{"formula": "SnPtO4", "case": "Ge substituting for Sn in a sheet, 25% Ge", "xc": "r2SCAN meta-GGA", "electron affinity [eV]": 5.28}
{"formula": "TiMoCN", "sg": "P-3m1", "case": "neutral Ti vacancy (next to 6 C), 32-atom cell, from the pure elements", "xc": "HSE06 hybrid DFT", "remark": "doubtful: it includes the strain energy of another functional's geometry", "formation energy [eV]": 4.62}
{"formula": "Zr3O", "case": "(11-20) film, about 11 Å thick", "xc": "HSE06 hybrid DFT", "calculated band gap [eV]": 0.00}
{"formula": "Ru3Ge", "sg": "P63/mmc", "xc": "rev-vdW-DF2", "volume [Å³/atom]": 14.1}